Computed values

| Crystal | Space group | Case | Theory | Seebeck coefficient at 600 K (doping 1e+18 per cm³) [μV/K] | Seebeck coefficient at 600 K (doping 1e+19 per cm³) [μV/K] | Seebeck coefficient at 600 K (doping 1e+20 per cm³) [μV/K] | Seebeck coefficient at 600 K (doping 1e+21 per cm³) [μV/K] |
|---|---|---|---|---|---|---|---|
| rubidium platinum selenide (RbPt₂Se₃) | R-3m, #166 | electron carriers | HSE06 + spin-orbit coupling | -570 | -373 | -187 | -54 |
| BeCN2 | I-4m2 | electrons | r2SCAN + spin-orbit coupling | -654 | -457 | -264 | -116 |